gas-phase DEA reaction CrOF + e⁻ → CrF + O⁻ by r²SCAN-D4//ωB97X-D3(BJ) (remark: not checked against measurements) -> thermochemical threshold energy at 0 K 3.89 eV
the reaction Rh(CH2CHCH2)3* → Rh(CH2CHCH2)2* + CH2CHCH2* on Rh(111) precovered with 5.1 O per nm², 1.57 nm² cell by harmonic transition-state theory on RPBE//rev-vdW-DF2 (remark: any barrier to entering the layer is left out; only an estimate, as no saddle converged; may be too fast, as any rise to the separated fragments isn't counted) -> log10 of the reaction probability per collision from the gas (300 °C, if the layer doesn't block it) -13.0
gaseous CHFCl2⁺, doublet, cation of: dichlorofluoromethane by ωB97X-D3(BJ) -> Hirshfeld spin population on the F atom 0.00, Hirshfeld spin population on each Cl atom 0.49
glassy phosphosilicate network of composition Si32P4O74 with 0.125 P atoms per Si, reaction P=O + NH3 → P(NH2)-OH of one molecule with one P=O bond, 3 typical bonds, averaged by PBE0-D3(BJ) on r²SCAN+rVV10 geometries (remark: barely checked against measurements; the glass is a bond-switching model; probably about 0.2 eV too low, to judge by coupled cluster on molecules) -> transition-state energy (relative to the free gas and the empty glass) 1.51 eV
a-InGaZnO4 obtained at a quenching rate of 3 K ps⁻¹, Ga atom (bonded to 4 O; 3.10 Å from the defect) at an O vacancy (charge 0; the missing O was bonded to 1 In, 1 Ga and 1 Zn; nearest metals In at 1.7 Å, Zn at 2.0 Å, Ga at 2.1 Å, Zn at 2.8 Å and Ga at 3.1 Å) by HSE06 on r²SCAN geometries (remark: such values missed their lab check; a learned potential made the glass; it may ionize in a larger cell) -> quadrupole coupling C_Q of ⁷¹Ga 33.1 MHz
In_5/α-cristobalite SiO2(101), F coverage 4.9 per nm², putative global minimum, unreacted with the surface by r²SCAN+rVV10 (remark: this method missed its lab check; rests on an intact structure that is metastable against reacting with the surface) -> energy to split into adsorbed clusters of 3 and 2 atoms 2.23 eV
freestanding 1T-ZrSe2 monolayer with one Cl adatom by rev-vdW-DF2 -> most stable charge with Fermi level in mid gap -1 e
bond scission in Si2Cl6* yielding SiCl2SiCl3* + Cl* on hexagonal MoSi2(10-11) terminated by Si atoms by r²SCAN+rVV10//rev-vdW-DF2 (remark: not checked against measurements) -> reaction energy (each species adsorbed separately) -0.96 eV
the gas-phase dissociative ionization e⁻ + 1,4-C6H4F2 → C6H3F2⁺ (SMILES Fc1[c]cc(F)cc1) + H + 2 e⁻, parent molecule: 1,4-difluorobenzene by B2GP-PLYP-D3(BJ)//ωB97X-D3(BJ) (remark: this method's mean absolute error is over its lab check's limit) -> thermochemical threshold energy at 0 K 14.06 eV
gas-phase dissociative ionization e⁻ + Rh(MeCp)(CO)2 → Rh(MeCp)(CO)⁺ + CO + 2 e⁻ by ωB97M-V//ωB97X-D3(BJ) (remark: not checked against measurements; far from the other functionals) -> thermochemical threshold energy at 0 K 8.68 eV
β-ZrF4(100) with one additional formula unit of ZrF4, reaction Zr* + 4 F* + NH3(g) → ZrF4(NH3)(g) at the added Zr atom (originally bonded to 6 F), 1.54 nm² slab cell by RPBE//r²SCAN+rVV10 (remark: not checked against measurements) -> overall reaction energy per atom removed -0.89 eV
isolated neutral W–Re diatomic system, lowest-energy state found, separate α and β spatial orbitals by scalar-relativistic ωB97M-V (remark: unlike r2SCAN's) -> net number of unpaired spins (0.6 Å apart) 3
isolated slab with 5 metal-atom layers built from bulk ferroelectric Pca21 Hf0.5Zr0.5O2 in the (111) orientation, polar axis c, Hf and Zr in alternate planes, in-plane lattice relaxed, with areas as cut, with 1 × (OH⁻ added on the positive face and H⁺ added on the negative face) per 45 Å² cell by r²SCAN+rVV10 (remark: not checked against measurements) -> mean bond length of OH bound to 2 cations (at the polarization's negative face) 2.19 Å, mean Bader charge of OH bound to 2 cations (at the polarization's negative face) -0.71 e
tetragonal zirconium oxide, Au(i) defect by DD-RSH-CAM (remark: the guest may have taken a host atom's site; this charge state isn't settled) -> distance from the Au atom to its nearest neighbour, O (charge -1) 2.41 Å
overlayer of CO on Si-terminated TiSi(210) (b < c < a setting), slab cell with a surface area of 0.97 nm² by optB88-vdW//rev-vdW-DF2 (remark: not checked against measurements; a forced packing, past saturation) -> mean adsorption energy per adsorbate (negative if bound) (14.4 per nm²) -0.75 eV
the reactant complex of the gas-phase ligand exchange Ir(MeCp)(chd) + AlH3 → IrH(chd) + AlH2(MeCp), singlet; chd: 1,3-cyclohexadiene by ωB97X-D3(BJ) -> Ir-C distance (bond that the reaction breaks) 2.19 Å, Ir-C Mayer bond order (bond that the reaction breaks) 2.06, Al-H distance (bond that the reaction breaks) 1.61 Å, Al-H Mayer bond order (bond that the reaction breaks) 0.94, Ir-H distance (bond that the reaction forms) 3.43 Å, Ir-H Mayer bond order (bond that the reaction forms) 0.00
amorphous Si3N4 with surface densities of 4.3 NH2 and 4.3 NH per nm², reaction N-H* + Hf(MeCp)2Me(OMe) → N-Hf(MeCp)2Me* + MeOH (Hf(MeCp)2Me(OMe) = methoxo(methyl)bis(methylcyclopentadienyl)hafnium), at a gas pressure of 10 Pa, in a 1.16 nm² simulation cell by transition-state theory on r²SCAN+rVV10 (remark: this method missed its lab check on sticking probabilities; its edge-sharing tetrahedra may be unusually reactive; one patch of a glass that a learned potential made; the slab has a lower form) -> Arrhenius activation energy of the reaction from the adsorbed state (250 °C) 0.90 eV, log10 of the prefactor of the reaction from the adsorbed state in s⁻¹ (250 °C) 10.8, log10 of the rate constant of the reaction from the adsorbed state in s⁻¹ (250 °C) 2.1, log10 of the reverse rate constant in s⁻¹ (250 °C) 10.5, log10 of the reaction probability per collision (250 °C) -8.6
Cl-terminated Si0.5Ge0.5(100)-(2×1) with one Cl per dimer atom, etch step (*Ge)SiCl3 + *Ge-Cl → *Ge-*Ge + SiCl4(g), where the two that stay were already bonded before the step (SiCl4 leaving, with a neighbour's Cl; once the site has reacted with 2 HCl), at the Si atom initially coordinated to three Cl at 2.03, 2.03 and 2.04 Å and one Ge at 2.43 Å, breaking the 2.43 Å bond, 1.22 nm² supercell by HSE06-D3(BJ)//r²SCAN+rVV10 with a ωB97M-V cluster correction (remark: r2SCAN+rVV10 missed its lab check on desorption; includes the strain of a crowded layer; may include the relief of strain in an etched pit; one random arrangement of the alloy) -> reaction energy (to the separated products) 0.86 eV
clean Cu(111), reaction Mo(MeCp)(CO)2(NO) → C8H6MoNO3* + H* (by C-H scission; Mo(MeCp)(CO)2(NO) = dicarbonyl(methylcyclopentadienyl)(nitrosyl)molybdenum), at a gas pressure of 10 Pa, in a 0.88 nm² simulation cell by transition-state theory on optB88-vdW//r²SCAN+rVV10 (remark: r2SCAN+rVV10 missed its lab check on sticking probabilities; a lower path may exist; assumes that the H is carried off; with estimated vibrations) -> log10 of the net rate per site in s⁻¹, ignoring competing reactions (150 °C) -10.7, log10 of the net rate per site in s⁻¹, ignoring competing reactions (250 °C) -9.0, log10 of the net rate per site in s⁻¹, ignoring competing reactions (350 °C) -7.9, log10 of the net rate per site in s⁻¹, ignoring competing reactions (450 °C) -7.0
gas-phase reaction RuBr → Ru + Br by ωB97M(2)//PBE0-D3(BJ) (remark: not checked against measurements; spin-orbit coupling is treated only roughly) -> bond dissociation enthalpy at 298 K 305.4 kJ/mol
an intermediate of the gas-phase insertion AlH(CH3)2 + SiCl2 → Al(SiHCl2)(CH3)2, singlet, with both the old and the new bonds, off the path by PBE0-D3(BJ)//ωB97X-D3(BJ) (remark: not checked against measurements) -> enthalpy at 298 K relative to the separated reactants -138.6 kJ/mol
zinc-blende aluminium arsenide (space group #216), Zr(Al) defect, defects of charge +1 at 1 × 10²⁰ cm⁻³, no scattering by free electrons or holes by r²SCAN + T-matrix and Boltzmann transport (remark: this method missed its lab check on dopants that give free carriers; the defect's scattering is probably a little low) -> lattice thermal conductivity at 300 K (free paths limited by boundaries to 20 nm) 6.81 W/(m K), lattice thermal conductivity at 300 K (free paths limited by boundaries to 100 nm) 13.5 W/(m K), lattice thermal conductivity at 300 K (free paths limited by boundaries to 1000 nm) 22.2 W/(m K)
aqueous equilibrium [Zn(H2O)6]²⁺ + C10H12N2O8⁴⁻ ⇌ [Zn(C10H12N2O8)]²⁻ + 6 H2O, ligand, in any protonation state: ethylenediaminetetraacetate by LC-ωPBE-D3(BJ)/SMD//B3LYP-D4 with no outer waters (remark: the same calculation in ωB97M-V/SMD missed its lab check; the method's mean absolute error on like measurements is 8.8 log units) -> log10 of the binding constant at 25 °C 49.4
the gas-phase reaction Si(iBu)4 → Si(iBu)3 + iBu by PBE0-D3(BJ) -> bond dissociation enthalpy at 298 K 348.4 kJ/mol, reaction entropy at 298 K and 1 bar 232 J/(mol K)